DFT results

1. Zr8C4N3O (R-3m): AM05 density of electronic states g(E) within roughly 0.4 eV on either side of the Fermi level 0.269 states/eV per atom
2. NbIr3 (Pm-3m), Mg substituting for Ir, 4.17% Mg: DFT (r2SCAN) density of electronic states g(E) within roughly 0.4 eV on either side of the Fermi level 0.404 states/eV per atom
3. Fe3Ge (Pm-3m, no. 221), As_Ge center, 1 in every 8 substituted: N12 density of electronic states g(E) within roughly 0.4 eV on either side of the Fermi level 1.030 states/eV per atom, spin polarisation near the Fermi level -52.25 %, maximum local spin moment 2.058 Bohr magnetons
4. Pb2CGe (R3m, no. 160): DFT-PBEsol density of electronic states g(E) within roughly 0.4 eV on either side of the Fermi level 0.278 states/eV per atom
5. RbFe2Te3 (Cmcm), neutral Rb vacancy, 24-atom cell: DFT (LDA) density of electronic states g(E) within roughly 0.4 eV on either side of the Fermi level 0.738 states/eV per atom, total magnetic moment per cell 0.001 Bohr magnetons, maximum local spin moment 2.268 Bohr magnetons
6. Ti7C2N5 (R-3m, no. 166), P_N center (site 3 of 3), dopant: P, 5%: MS-B86bl density of electronic states g(E) within roughly 0.4 eV on either side of the Fermi level 0.359 states/eV per atom
7. RhZrBa2O6 (Fm-3m, no. 225), Nb_Zr center, 1 in every 4 substituted: DFT-PBEsol density of electronic states g(E) within roughly 0.4 eV on either side of the Fermi level 0.423 states/eV per atom, spin polarisation near the Fermi level -17.17 %, total magnetic moment per cell 2.078 Bohr magnetons, maximum local spin moment 0.281 Bohr magnetons
8. GaTi4C2S (P-6m2, no. 187), Ge_Ga center, 1 in every 4 substituted: DFT-PBEsol density of electronic states g(E) within roughly 0.4 eV on either side of the Fermi level 0.315 states/eV per atom
9. SnGaAg4Sb2 (Pmm2, no. 25): DFT (LDA) density of electronic states g(E) within roughly 0.4 eV on either side of the Fermi level 0.326 states/eV per atom
10. YB (R-3m, no. 166), V_B^0 center, 28-atom simulation cell: DFT-PBEsol density of electronic states g(E) within roughly 0.4 eV on either side of the Fermi level 0.735 states/eV per atom
11. hexagonal WC (P-6m2), Zr substituting for W, 1 in 18: optB88-vdW density of electronic states g(E) within roughly 0.4 eV on either side of the Fermi level 0.264 states/eV per atom
12. Fe5GaGe2 (I4/mmm), neutral Ge-on-Ga antisite, 32-atom cell: GAM density of electronic states g(E) within roughly 0.4 eV on either side of the Fermi level 0.943 states/eV per atom, spin polarisation near the Fermi level -55.96 %, total magnetic moment per cell 41.77 Bohr magnetons, maximum local spin moment 2.744 Bohr magnetons